Simulation summary

Q: What does ωB97M-V//r2SCAN+rVV10 with a CCSD(T) cluster correction give for the etch step (*Si)3SiH + HBr(g) → (*Si)3SiBr + H2(g) (HBr replacing H) on Si(111), with one H on each top Si atom (1.15 nm² cell) (remark: not checked against measurements)?
A: The binding energy of the reactant on the surface before reaction (negative if bound) is -0.13 eV, the ΔE_rxn (separated reactants → separated products) is -0.92 eV, the final-state energy before desorption, relative to the separated reactants is -0.97 eV and the product desorption energy is 0.04 eV.

Task: estimate the ωB97M-V//r2SCAN+rVV10 result for the reaction O-H* + SiMe3(OEt) → O-SiMe2(OEt)* + CH4 (first ligand exchange) on α-cristobalite SiO2(101) with 4.9 single silanols per nm² (1.63 nm² cell) (remark: not checked against measurements).
Answer: pre-reaction adsorption energy, negative when bound -0.87 eV, ΔE_rxn from the separated reactants to the separated products -1.97 eV, product-complex energy relative to the separated reactants (products adsorbed, not yet desorbed) -2.16 eV and desorption energy of the gaseous product 0.19 eV